DFT results

1. Bi3Se4 (R-3m), neutral Bi-on-Se antisite (3-fold site), 28-atom cell, Bi-rich: r²SCAN+D3(BJ) defect formation energy -0.36 eV
2. WGeSi (I4mm), (110) face, 11.6 Å film: PET-OMat-S (machine-learned potential) specific surface energy 1.69 J m⁻²
3. manganous sulfide (MnS) (R-3m), neutral S vacancy defect, 28-atom cell: DFT-PBEsol net spin magnetic moment per cell 0.000 Bohr magnetons, maximum spin magnetic moment on a single atom 3.940 Bohr magnetons
4. Mn2SbPSe6 (R3): DFT (LDA) calculated band gap 0.00 eV
5. PbSn4Te5 (I4/mmm), neutral Sn vacancy defect (site 1 of 2), 30-atom cell, from the pure elements: DFT (r2SCAN) defect formation energy 1.08 eV
6. TiWAl4 (Amm2): DFT-PBE a 4.049 Å, b-axis length 3.853 Å, unit-cell parameter c 11.96 Å, ρ 6.046 g cm⁻³, average nearest-neighbor distance 2.689 Å, closest atom–atom distance 2.673 Å
7. SnSi2Ge3 (Pmn21), (100) face, 8.2 Å film, hydrogen-capped: rev-vdW-DF2 ionization energy 4.79 eV
8. 4H-carborundum, (10-10) face, 8.0 Å film, hydrogen-capped: hybrid DFT (HSE06) CBM depth below vacuum 1.90 eV
9. B1 cadmium monoxide, (110) face, 8.3 Å film: r²SCAN+rVV10 (remark: doubtful: it includes the strain energy of another functional's geometry) specific surface energy 1.72 J m⁻² [observed: CdO (Fm-3m): mean surface energy 0.5 J/m² (rough surface enthalpy from heat of dissolution of powder, heat of solution calorimetry)]
10. WMo2TaN4 (P-6m2), neutral W-on-Mo antisite, 32-atom cell: optB88-vdW density of electronic states g(E) within roughly 0.4 eV on either side of the Fermi level 0.328 states/eV per atom
11. Pb4SnSe5 (C2/m): DFT-PBEsol a 7.434 Å, b-axis length 4.292 Å, unit-cell parameter c 17.71 Å
12. ordered In0.5Al0.5GaS3 (Cm), (010) face, 3.7 Å film: HSE06@PBE calculated band gap 2.46 eV
13. ordered Mg0.5Zn0.5Te (P3m1), (11-20) face, 11.2 Å film: r²SCAN+rVV10 calculated band gap 2.54 eV
14. ordered WS0.25Se1.75 (P3m1), neutral W vacancy defect (site 1 of 4), 36-atom cell, from the pure elements: PET-OMat-S (machine-learned potential) (remark: doubtful: it includes the strain energy of another functional's geometry) defect formation energy 3.94 eV
15. LaCu2Ge2 (I4/mmm), (100) face, 4.2 Å film: DFT-PBE (remark: doubtful: it includes the strain energy of another functional's geometry) specific surface energy 1.19 J m⁻²
16. B1 magnesium telluride, (001) face, 17.9 Å film: DFT (LDA) (remark: doubtful: it includes the strain energy of another functional's geometry) specific surface energy 0.42 J m⁻²